First-principles data

the gas-phase reaction SnCl(OH)3 → SnCl(OH)2 + OH was studied in PBE0-D3(BJ), where its initial-state Sn-O bond length for the ligand that is lost equals 1.942 Å, its summed Wiberg-Mayer bond order to the departing ligand equals 0.75, its relaxed force constant (1/compliance constant) of the scissile bond equals 341 N/m, its net charge on the dissociating ligand in the undissociated reactant from Bader analysis equals -0.61 e and its D_e (frozen fragment geometries) equals 367 kJ/mol.

SiCl4(ads) → SiCl3(ads) + Cl(ads) on Ni-terminated δ-Ni2Si(100) (axes b < a < c) was studied in RPBE//rev-vdW-DF2 (remark: not checked against measurements), where its reaction energy at infinite separation of the adsorbed species equals -1.02 eV.

Within HSE06 on r2SCAN geometries, a Ga atom (bonded to 5 O; to 4 O without the defect; 3.45 Å from the defect) at an O vacancy holding one H (charge +1; as H on metal; the missing O was bonded to 2 In and 1 Zn; nearest metals In at 2.0 Å, Zn at 2.1 Å, In at 2.1 Å, Ga at 3.5 Å and In at 3.5 Å) in a-In–Ga–Zn–O with cation ratio In:Ga:Zn = 4:2:3 (remark: such values missed their lab check; a learned potential made the glass; the sign means little, as η is near 1) is found to have a nuclear quadrupole coupling constant C_Q of ⁷¹Ga of 18.1 MHz.

the reaction Mo((CH3)3CN)* → MoN* + CH3C(CH3)CH3* on Mo/N-terminated β-Mo2N(001) was studied in optB88-vdW//rev-vdW-DF2 (remark: the same calculation in rev-vdW-DF2 missed its lab check; the program warned about an electronic state; the barrier may be too low, as DFT didn't follow the whole path), where its intrinsic activation energy of the surface step, from the adsorbed reactant equals 1.58 eV.

the gas-phase dissociative ionization e⁻ + SeCl(SMe) → Se(SMe) + Cl⁺ + 2 e⁻ was studied in CCSD(T)//ωB97X-D3(BJ) (remark: not checked against measurements), where its 0 K thermochemical limit for the reaction equals 15.24 eV.

the activated complex in the gas-phase protolytic reaction between Zn(C2H5)2 and HCOOH that yields Zn(C2H5)(HCOO) and C2H6 (reaction path with 2S+1 = 1) was studied in ωB97X-D3(BJ), where its imag. freq. (abs. value) equals 1088 1/cm and its q_Hirshfeld (first reactant fragment) equals 0.11 e.

A Zn atom (bonded to 4 O at 1.91 to 1.97 Å) in a-In–Ga–Zn–O with cation ratio In:Ga:Zn = 5:1:6 (sample 2, generated by quenching, no defect introduced) was studied in r2SCAN with semicore states (remark: such values missed their lab check; a learned potential made the glass), where its electric quadrupole interaction constant C_Q(⁶⁷Zn) equals -17.7 MHz.

Within r2SCAN meta-GGA, a freestanding 1-nm-diameter nanowire oriented along the [010] direction of nickel silicide (NiSi) (#62) (22 atoms per unit cell, composition Ni11Si11) (remark: another spin state competes) is found to have a density of states at the Fermi level of 0.505 states/(eV atom).

Within transition-state theory on r2SCAN+rVV10, the reaction N-H* + MoO2Cl2 → N-MoOCl2(OH)* on AlN(0001) slab in which three of every four top aluminum atoms carry NH2 and the fourth carries NH3 (cell footprint 1.00 nm², gas pressure set to 10 Pa) (remark: this method missed its lab check on sticking probabilities; a higher saddle may lie on the way; includes a surface proton's move; other bonds change too; the polar slab has an unscreened field; with estimated vibrations) is found to have a log10(A / s⁻¹) for the reaction from the adsorbed state at 250 °C of 13.3 and a log10(k/s⁻¹) from the adsorbed state at 250 °C of 9.6.

the reaction Al(C2H5)2Cl* → Al(C2H5)2* + Cl* on Al-terminated RuAl(100) was studied in rev-vdW-DF2 (remark: this method puts whole depositions too far uphill), where its reaction energy at infinite separation of the adsorbed species equals 0.55 eV.

Within CCSD(T)//ωB97X-D3(BJ), Cl⁻ production by DEA to gas-phase VCl4 with VCl3 as the neutral fragment (remark: not checked against measurements; some of this molecule's thresholds have a large triples correction) is found to have a 0 K thermochemical limit for the reaction of -0.33 eV.

Within HSE06//r2SCAN+rVV10, the removal of one surface atom as H2O(g) on H-adsorbed wurtzite ZnO(10-10) (4.5 atoms/nm², initially bare) (1.34 nm² surface cell) (remark: not checked against measurements; an upper bound) is found to have a ΔE_removal at the most favorable site found, with any ligands drawn from the surface of 1.36 eV.

The reaction O-H* + Ru(tmm)(CO)3 → O-Ru(CO)3(tmm·H)* (Ru(tmm)(CO)3 = tricarbonyl(trimethylenemethane)ruthenium) at a full inhibitor layer of butylphosphonic acid (bound by BuPO3H2 + OH* → PC4H10O3* + H2O; 0.7 per nm²) on methylated a-SiO2 (SiOCH model) with 2.8 Si-CH3 and 1.4 OH per nm² (cell footprint 1.45 nm², gas pressure set to 10 Pa) was studied in transition-state theory on r2SCAN+rVV10 (remark: not checked against measurements; one patch of a glass that a learned potential made; the product can fall back, so it assumes a further step that takes 1 s; the slab may have a lower form; with estimated vibrations), where its log10 of the net rate per site in s⁻¹ at 150 °C, ignoring competing reactions equals -13.4, its log10 of the net rate per site in s⁻¹ at 250 °C, ignoring competing reactions equals -13.5 and its log10 of the net rate per site in s⁻¹ at 350 °C, ignoring competing reactions equals -13.5.

Within ωB97M-V/SMD//B3LYP-D4, F⁻-induced Si–H bond scission in the SiGe model cluster Si(GeH3)2(OH)–H in water (with 3 extra explicit water molecules and 1 M etchant, via an associative route other than the lowest route identified) (remark: this method missed its lab check) is found to have an activation free energy at 25 °C (largest rise from the reactants or any earlier minimum) of 90.9 kJ/mol.

Within PBE0-D3(BJ)//ωB97X-D3(BJ), the gas-phase dissociative electron attachment e⁻ + CF3CHFCHF2 → CHF2CHCF3⁻ + F (parent molecule: 1,1,1,2,3,3-hexafluoropropane) (remark: not checked against measurements) is found to have a 0 K thermochemical limit for the reaction of 2.25 eV.

A C atom (in C2H5Zn; bonded to 3 H and C) of reacted ZnEt2 (split into C2H5Zn (on O) and C2H5 (on Al)) on a-Al2O3 with OH coverage of 7.2 nm⁻² (areal coverage of 0.45 per square nanometer) was studied in PBEsol ΔSCF on r2SCAN+rVV10 geometries (remark: its lab check passed, but had no case like this; one small patch, and a learned potential made the glass; the surface is metastable, as it has a lower form; other products may be lower), where its C 1s BE (vs. E_vac of the adsorbate-free surface, one-point calibration to experiment) equals 289.53 eV.

Within DFT (PBEsol), a stack of monoclinic HfO2(001) between Ti3AlC(001) electrodes (remark: one small model of the interface) is found to have a net electron gain of the electrode per interface area, Bader partitioning of -2.82 per nm².

Ge (Fd-3m) (under a constant hydrostatic pressure of 4 GPa, in shear on (111) along [11-2], other stresses relaxed, stress and strain counted from the hydrostatic state) was studied in r2SCAN meta-GGA, where its bond length d of the most stretched Ge–Ge pair at a shear strain of 17.5% equals 2.453 Å, its bond length d of the most stretched Ge–Ge pair at a shear strain of 21% equals 2.458 Å, its bond length d of the most stretched Ge–Ge pair at a shear strain of 24.5% equals 2.464 Å, its bond length d of the most stretched Ge–Ge pair at a shear strain of 28% equals 2.470 Å, its bond length d of the most stretched Ge–Ge pair at a shear strain of 31.5% equals 2.478 Å and its bond length d of the most stretched Ge–Ge pair at a shear strain of 35% equals 2.486 Å.

The reaction H2(g) + Cl* → H* + HCl(g) (exchange with a surface group; the two bonds swap partners) at a surface Si atom on chlorine-terminated Si(001)-2×1 surface (2.36 nm² surface cell) was studied in rev-vdW-DF2//r2SCAN+rVV10 (remark: not checked against measurements), where its energy of adsorption before reaction, with negative values for bound states equals -0.04 eV, its reaction energy after desorption of the gaseous product, relative to the separated reactants equals 0.77 eV, its reaction energy excluding product desorption (separated reactants to adsorbed products) equals 0.64 eV and its energy required to desorb the gaseous product equals 0.13 eV.

Within optB88-vdW//r2SCAN+rVV10, the reaction O-H* + Ru(tmm)(CO)3 → O-Ru(CO)3(tmm·H)* (Ru(tmm)(CO)3 = tricarbonyl(trimethylenemethane)ruthenium) on TiN(111), with a full layer of O in the places of the next N, and H on one O in three (0.93 nm² cell) (remark: not checked against measurements) is found to have an E(adsorbed products) − E(separated reactants) of -0.82 eV.

a free-standing (111) film of 3 cation layers cut from polar orthorhombic (Pca21) Hf0.5Zr0.5O2 (polar axis c, Hf and Zr in alternate planes, with 4 H2O taken up on each face per 45 Å² cell) was studied in r2SCAN on r2SCAN+rVV10 geometries (remark: not checked against measurements; includes the effect of the field from its faces' net charge), where its slab energy in excess of the bulk crystal and free H2O at 0 K, divided by the total area of both surfaces equals -0.277 J/m² and its energy with respect to the bulk monoclinic (P21/c) phase and isolated H2O at 0 K equals -76.1 meV per cation.

Within PBEsol + Boltzmann transport with a constant relaxation time, intermetallic LuAuAl (#189) (r2SCAN-relaxed structure) (remark: the same calculation in r2SCAN missed its lab check on Hall coefficients for a constant mean free path; so anisotropic that a polycrystal's value can lie far from the mean) is found to have a low-field ordinary Hall constant at 295 K for a field applied along the a direction (positive if hole-like) of 3.84 ×10⁻¹⁰ m³/C, an ordinary Hall resistivity per unit field ρ_H/B at 295 K for weak B along c (negative for electron-like conduction) of 14.5 ×10⁻¹⁰ m³/C and a directionally averaged low-field Hall coefficient R_0 at T = 295 K of 7.38 ×10⁻¹⁰ m³/C.

A vacancy of Be next to a vacancy of O in wurtzite BeO (P63mc) (in its lowest form at each charge) was studied in HSE06 hybrid DFT (remark: not checked against measurements), where its acceptor ionization energy (0/-1) equals 5.49 eV, its d(E_T − E_V)/dp, 0/-1 level equals -14 meV/GPa and its pressure coefficient of the (0/-1) transition level relative to the conduction band, as depth below the CBM equals 64 meV/GPa.

An O atom (bonded to 2 In and 1 Ga; 3.31 Å from the defect) at an O vacancy (charge 0; the missing O was bonded to 3 In and 1 Ga; nearest metals In at 1.4 Å, Ga at 2.1 Å, In at 2.3 Å, In at 2.6 Å and Zn at 3.3 Å) in a-In–Ga–Zn–O with cation ratio In:Ga:Zn = 3:2:1 was studied in r2SCAN meta-GGA (remark: not checked against measurements; a learned potential made the glass; it may ionize in a larger cell; with the core hole its sign may differ), where its initial-state O 1s core-level binding energy shift relative to the O average in the defect-free film equals -0.29 eV and its O 1s binding energy shift in the initial-state approximation, relative to the same atom without the defect equals 0.06 eV.